Calculated properties

crystal & space group & method & result & observed \\
\hline
Na2W4O13 & C2 & DFT-r2SCAN & static dielectric constant 16.9 & Na2W4O13 (P-1): static permittivity = 11.2 (ceramic, microwave frequency) \\
ZnLuKS$_3$ & #63 & HSE06+D3 & net magnetic moment 0.00 μB/atom & - \\